Calculated properties

Q: What does OFR2 give for tetragonal ZrAu2 (space group I4/mmm)?
A: The density of states within about 0.2 eV of the Fermi energy is 0.552 states/eV per atom and the mean Fermi velocity ⟨vF⟩ is 2.537 10⁵ m/s.

Task: estimate the r2SCAN result for monoclinic La2LuScO6 (space group P2_1/c).
Answer: highest zone-center phonon frequency of the computed cell 649.0 1/cm and mixing enthalpy with respect to Pnma LaLuO3 and Pnma LaScO3 6.146 meV/atom

Q: What does r2SCAN+SOC give for orthorhombic Nb3Mo5 (space group Fmmm)?
A: The cell volume per atom is 16.4 Å³/atom.

Task: estimate the r2SCAN result for tetragonal CaCu2SiSe4 (space group I-42m).
Answer: ε(0) 10.3

Task: estimate the PET-OMAD-S (machine-learned potential) result for monoclinic InGa3Al2P6 (space group Cm).
Answer: θD from elastic constants 393.4 K

Task: estimate the HSE06 result for α-ThSi2-type LaGe2 (under uniaxial strain of +1.5% in the [001] direction).
Answer: calculated band gap Eg 0.00 eV
Experiment gives unstrained LaGe2 (ThSi2 type (tI12), I41/amd) a band gap of 0 eV (a metal, no gap).

Q: What does LDA give for BaCdCu2O4 (space group Cmmm) (remark: doubtful: it includes the strain energy of another functional's geometry)?
A: The formation enthalpy is -1.35 eV per atom.

Q: What does r2SCAN give for tetragonal In2BP3 (space group I-4m2) (under uniaxial strain of +3% in the [001] direction)?
A: The cell volume per atom is 20.6 Å³/atom.

Q: What does r2SCAN give for tetragonal WCo2Al3 (space group P4/mmm)?
A: The density of states within about 0.2 eV of the Fermi energy is 0.599 states/eV per atom.

Q: What does HSE06 give for TiHfCAs (space group P63mc) (on the lattice of TiNbCAs)?
A: The density of states within about 0.2 eV of the Fermi energy is 0.462 states/eV per atom.

Q: What does r2SCAN give for monoclinic K2SbBr5 (space group C2)?
A: The calculated band gap Eg is 2.07 eV.

Task: estimate the LDA result for hexagonal Sc3AlN (space group P6_3/mmc).
Answer: density of states within about 0.2 eV of the Fermi energy 0.817 states/eV per atom

Q: What does PBEsol give for Na4SiCN4 (space group C2/m)?
A: The cell volume per atom is 14.2 Å³/atom.

Task: estimate the HISS+SOC result for cubic LaNiBi (space group F-43m) (applied [001]–[110] shear of +2.4%).
Answer: softest optical mode frequency at q = 0 (negative if unstable) 105.5 1/cm

Q: What does rVV10 give for monoclinic PtPdSe4 (space group P2_1/c) (+4.5% isotropic strain within the (001) plane)?
A: The calculated band gap Eg is 0.00 eV.

Q: What does r2SCAN give for tetragonal Ti5Ru3 (space group P4/mmm)?
A: The cell volume per atom is 14.9 Å³/atom.